| Crystal | Space group | System | Functional | Remark | Result |
|---|---|---|---|---|---|
| reaction Ru(C6H6)(chd)* → Ru(cyclo[CCHCHCHCHCH])(chd)* + H* on Ru(0001) precovered with 1.3 C6H6 per nm² | - | 1.59 nm² cell, chd: 1,3-cyclohexadiene | RPBE//rev-vdW-DF2 | the barrier may be too high, as the path starts above the reactants' lowest state | reverse activation barrier from the separately adsorbed products 1.96 eV |
| SiF3 adsorbed on α-cristobalite SiO2(101) with 4.9 single silanols per nm² | - | coverage 0.61 per nm², intact | r²SCAN+rVV10 | at best metastable, as a reacted form is lower in r2SCAN+rVV10 | deformation energy of the surface 0.15 eV; deformation energy of the adsorbate 0.12 eV; interaction energy of the deformed adsorbate and surface -0.80 eV; nonlocal dispersion term of the adsorption energy -0.17 eV; zero-point energy change on adsorption 0.03 eV; highest harmonic wavenumber of the adsorbate 914 cm-1 |
| amorphous Si3N4 surface with 4.3 NH2 nm⁻² and 4.3 NH nm⁻² | - | reaction [C7H5O2]* + MoO2Cl2 → Cl* + [C7H5O2]MoO2Cl at a full inhibitor layer of benzoic acid (bound by PhCOOH + NH2* → C7H5O2* + NH3; 4.3 per nm²), supercell area of 1.16 nm² | r²SCAN+rVV10 | one patch of a glass that a learned potential made; the slab has a lower form | reacting Mo-O distance at the transition state 2.17 Å; reacting Cl-Si distance at the transition state 2.16 Å; reacting Mo-Cl distance at the transition state 2.66 Å; reacting O-Si distance at the transition state 2.10 Å |
| GaAs | F-43m | ordered alloy with Be substituting for 1 of 8 Ga atoms, cell formula Ga7BeAs8, SG F-43m, charge 0, shear plane (111), shear direction [11-2], other σij = 0 | r2SCAN | - | true shear stress (at 42% shear strain) 6.70 GPa; true shear stress (at 45.5% shear strain) 6.61 GPa |
| CH3N* → CH2N* + H* on the N-terminated ε-TaN(10-11) surface | - | - | rev-vdW-DF2 | - | C-H distance in the transition state (breaking bond) 2.45 Å; magnitude of the transition state's imaginary frequency (rigid slab) 235 cm-1; net Bader charge on the adsorbate in the transition state -1.31 e; zero-point correction to the forward barrier -0.16 eV |
| low-density amorphous structure of InGaZnO4 at 5.53 grams per cubic centimetre | - | O atom (bonded to 2 Ga and 1 Zn; 2.84 Å from the defect) at an O vacancy (charge +2; the missing O was bonded to 2 In and 1 Ga; nearest metals In at 2.1 Å, In at 2.5 Å, Ga at 2.6 Å, Ga at 3.2 Å and Zn at 3.6 Å) | LAK on r²SCAN geometries | such values missed their lab check; a learned potential made the glass; includes a lasting rearrangement of the glass | quadrupole coupling C_Q of ¹⁷O 3.60 MHz |
| Ta | Im-3m | jump of one solute Zn atom into a neighboring Ta vacancy, 2.86 Å jump with fractional vector 0.5, 0.5, 0.5 | r2SCAN | not checked against measurements | energy barrier 0.64 eV |
| Cl substituting for Co at the coincidence interface of Si-terminated CoSi2(111) with N-terminated WC-type TaN(0001) | - | 1 solute per 0.86 nm², 7:12 surface unit cell match, twist angle 10.9°, TaN strain -2.2% and -2.2% | r2SCAN | not checked against measurements; an idealized interface, with no sites tried inside the TaN; a lower structure may exist; the clean interface may be only metastable; the conductor would break within itself first; the fracture surfaces are metastable | free-surface segregation energy from a substitutional site in bulk CoSi2 (negative if bound) (solute on the CoSi2 fracture surface) -4.06 eV |